hafnium(IV) silicate (No. 31) by PBEsol → theoretical density 7.402 g/cc, average nearest-neighbor distance 1.860 Å, lattice constant a 2.980 Å, b lattice parameter 9.139 Å, c 4.457 Å, average distance from Si to its 6 nearest neighbors 1.846 Å; vs lab value: HfSiO4 (zircon type (hafnon), I41/amd): density 6.97 g/cm³ (synthetic)
ZrWSi2 (No. 26), (010) face, slab thickness = 14.9 Å by r2SCAN → DOS within ~0.2 eV of EF 0.533 states/eV per atom
ordered NaCl0.5Br0.5 (No. 166), (10-10) face, slab thickness = 10.8 Å by HSE03 → E_vac − E_CBM 2.3 eV
In2SeS (R3m), sheet, 1 layer by PBE0@PBE (remark: doubtful) → E_vac − E_CBM 3.8 eV
1T-chromium ditelluride, freestanding sheet, N = 4 layers by rev-vdW-DF2 → average nearest-neighbor distance 2.684 Å, thickness between the outermost atoms 21.48 Å, average layer-to-layer distance 6.104 Å
ordered PbSe0.2Te0.8 (No. 139), Sb dopant on a Pb site (Sb_Pb) (next to 1 Se and 5 Te), doped with 10% antimony by r2SCAN (remark: doubtful) → net spin magnetic moment per cell 1 μB, largest atomic spin magnetic moment 0.278 μB
ScGe2SbTe5 (No. 156), neutral antisite Ge on the Te sublattice (Ge_Te) (next to 6 Ge), 36-atom supercell, referenced to the pure elements by SevenNet-l3i5 (machine-learned potential) (remark: doubtful: it includes the strain energy of another functional's geometry) → formation energy E_f 1.0 eV
ilmenite-type magnesium metastannate (No. 148), Cu dopant on a Mg site (Cu_Mg), site fraction 1/8 by r2SCAN → ΔE_sub 5.5 eV
ordered Mg0.5Zn0.5O (No. 65) by SevenNet-l3i5 (machine-learned potential) → V/N 13 A^3/atom
NbZrN2 (No. 187), (11-20) face, slab thickness = 7.6 Å by AM05 → WF 3.2 eV
B31 nickel monosilicide, (100) face, slab thickness = 10.4 Å by MACE-MPA-0 (machine-learned potential) → surface formation energy 2.0 J m⁻²
SnCuAg2 (No. 11), (010) face, slab thickness = 4.6 Å by PET-OMAD-S (machine-learned potential) → surface formation energy 0.8 J m⁻²